Calculated properties

Calculations on AuMnCs2F8 [P-1] with r²SCAN+U+rVV10 yield a ΔH_f of -2.4 eV per atom. Calculations on Rb2As3 [Fmmm] with r²SCAN+rVV10 yield a mean atomic volume of 34 Å³/atom. With PBE, we obtain for VKS2 [I-42d] a mean atomic volume of 27 Å³/atom. With PBE, we obtain for Gd2RbF7 [P4/mbm] a ΔH_f of -3.8 eV per atom. With r²SCAN, we obtain for Cs2ThCl6 [Fm-3m] a magnetization M of 0.0 μ_B/atom. With r²SCAN+U, we obtain for CrKF6 [R-3] a ρ of 3.10 g cm⁻³ and a ΔE vs. competing phases of -51 meV per atom. Calculations on FeMn3B4 [Imm2] with PBE yield a ΔH_f of -0.5 eV per atom. Calculations on HgTaS2 [P-6m2] with r²SCAN yield a ΔH_f of -0.9 eV per atom. With PBE, we obtain for HfCs2Te3 [Cmcm] (no spin) a ΔH_f of -1.0 eV per atom. With PBE, we obtain for CaPSe3 [P21/c] a ΔH_f of -0.9 eV per atom. With r²SCAN+rVV10, we obtain for MnSbS2Br [C2/m] a ρ of 4.67 g cm⁻³, a ΔE vs. competing phases of -28 meV per atom and an atomisation energy per atom of 3.56 eV per atom. When Tl6SBr4 (P4/mnc) is measured, the formation enthalpy is -791.3 kJ/mol (298 K, EMF). Calculations on Tl6SBr4 [P4/mnc] with r²SCAN+rVV10 yield a ΔH_f of -0.8 eV per atom.